First-principles data

Calculations on S4 Si1 Sr1 Zn1 (No. 144) with r2SCAN meta-GGA yield an electronic permittivity of 4.78. With HSE06, on the structure from r2SCAN+U, we obtain for FeAsO4 (Cmmm) an electronic permittivity of 4.83. With r2SCAN meta-GGA, we obtain for As1 C6 Sc1 (No. 186) an electronic permittivity of 3.99, a lowest optical vibration at Γ of 57 cm⁻¹, a highest vibration at Γ, with the longitudinal shift of 2055 cm⁻¹ and a mean frequency of the polar vibrations of 292 cm⁻¹. Calculations on Cs2 Hf3 O8 (No. 11) with r2SCAN0 yield an electronic permittivity of 2.95, a lowest optical vibration at Γ of 42 cm⁻¹ and a highest vibration at Γ, with the longitudinal shift of 996 cm⁻¹. Calculations on O4 Th1 Ti1 (No. 88) with r2SCAN meta-GGA yield an electronic permittivity of 4.80, a lowest optical vibration at Γ of 112 cm⁻¹, a highest vibration at Γ, with the longitudinal shift of 814 cm⁻¹ and a mean frequency of the polar vibrations of 189 cm⁻¹. Calculations on Ba3 S5 Zr1 (No. 123) with r2SCAN meta-GGA yield an electronic permittivity of 5.88. With HSE06 hybrid DFT, we obtain for MgZr4N6 (C2/m) an electronic permittivity of 7.91, a lowest optical vibration at Γ of 101 cm⁻¹ and a highest vibration at Γ, with the longitudinal shift of 727 cm⁻¹. Calculations on Al2 O5 Ti1 (No. 62) with r2SCAN meta-GGA yield an electronic permittivity of 3.77, a lowest optical vibration at Γ of 115 cm⁻¹ and a highest vibration at Γ, with the longitudinal shift of 989 cm⁻¹. Calculations on ZnSiO3 (Pbca) with r2SCAN meta-GGA yield an electronic permittivity of 3.06, a lowest optical vibration at Γ of 46 cm⁻¹, a highest vibration at Γ, with the longitudinal shift of 1137 cm⁻¹ and a mean frequency of the polar vibrations of 205 cm⁻¹. Calculations on O6 Si2 W1 (No. 15) with HSE06, on the structure from r2SCAN+U yield an electronic permittivity of 3.25. Calculations on Fe1 Nb1 O4 (No. 12) with HSE06, on the structure from r2SCAN+U yield an electronic permittivity of 4.70. Calculations on Ba1 Nb6 O21 Rb6 Sn1 (No. 146) with r2SCAN meta-GGA yield an electronic permittivity of 4.88, a lowest optical vibration at Γ of 106 cm⁻¹, a highest vibration at Γ, with the longitudinal shift of 831 cm⁻¹ and a mean frequency of the polar vibrations of 205 cm⁻¹.